Calculations on Al on Zr's site next to Sc on Hf's site in HfZrO4 in Pc (polar orthorhombic phase, Hf and Zr in alternate (001) planes, charge -1, spin 1/2, about C1 symmetry, nucleus: Sc with 7 O at 2.04 to 2.41 Å, part of the defect, 2.41 Å from the atom with the most spin) with HSE06 (remark: transition-metal guests' couplings missed their lab check; this charge is never the stable one) yield a ⁴⁵Sc hyperfine tensor eigenvalue closest to zero of -2.95 MHz, a principal ⁴⁵Sc hyperfine coupling constant (second largest in magnitude) of -5.68 MHz, a largest-magnitude principal ⁴⁵Sc HFCC of -5.88 MHz and a core-polarisation contribution to A_iso(⁴⁵Sc) of 0.62 MHz.